Computed values

triclinic LuSc5Se4P4 (space group P-1, #2)
functional: MACE-MPA-0 (machine-learned potential)
frequency of the lowest Γ-point optical mode (negative values denote imaginary frequencies): 70.63 cm⁻¹

orthorhombic Au3Zn (space group Immm, #71), fixed Au3Al cell
functional: r2SCAN
DOS within ~0.2 eV of EF: 0.243 states/eV per atom
average vF: 11.57 10⁵ m/s